4H-SiC (P6_3mc), Ni substituting for C, 4H phase, k site of the C sublattice, net charge +2, off-center relaxation of Ni to a vacancy–interstitial-type geometry
functional: HSE06 (partly with r²SCAN force constants) + T-matrix
remark: not checked against measurements; the defect's scattering is probably a little low; a weak resonance can come from the cell's size; from a small supercell, whose images affect the defect strongly
ν_res for phonon scattering: 3.5 THz